Computed values

Ga2S3 (Imm2), vacant S site, site 2a at 0 0 0.24, in the growth that favours it most; r²SCAN with HSE06 band edges; defect formation energy at the valence band maximum (q = +2): 0.48 eV; defect formation energy at the valence band maximum (q = 0): 0.62 eV; defect formation energy at the valence band maximum (q = -1): 2.67 eV; defect formation energy at the valence band maximum (q = -2): 4.81 eV